First-principles data

GGA-PBEsol gives WPtNi2Al4 (#160) (+2.25% uniaxial deformation along [11-20], cell otherwise fixed) a N(E) within ~0.2 eV of E_F of 0.569 states/eV per atom, an energy relative to the unstrained structure of 5.852 meV atom⁻¹ and a longitudinal stress in uniaxial tension (+) or compression (−) of 6.085 GPa. r²SCAN predicts that FeCo3Al2 (P4/mmm) has a N(E) within ~0.2 eV of E_F of 0.275 states/eV per atom and a maximum spin magnetic moment on a single atom of 3.124 μB.